rubidium hexabromopalladate(IV) [Fm3̄m], keeping the Rb₂PdCl₆ lattice | r²SCAN | computed bandgap 0.34 eV
zinc-blende beryllium selenide [F4̄3m], +1.6% (110) biaxial strain | PBEsol on HSE06 bands+SOC | one-third of the trace of the electron mobility tensor at 300 K 411.6 cm²/(V s) | mean electron mobility in the plane of strain at 300 K 429.8 cm²/(V s) | cross-plane electron mobility (normal to the strained plane, 300 K) 375.3 cm²/(V s) | isotropically averaged hole mobility (T = 300 K) 278.9 cm²/(V s) | hole mobility at 300 K averaged over directions in the strained plane 171.9 cm²/(V s) | out-of-plane hole mobility at 300 K (normal to the strain plane) 492.9 cm²/(V s)